DFT results

TeSe5 in P2
functional: MS2
remark: doubtful: it includes the strain energy of another functional's geometry
energy relative to the C2 order with 33% unlike pairs: -5.981 meV/atom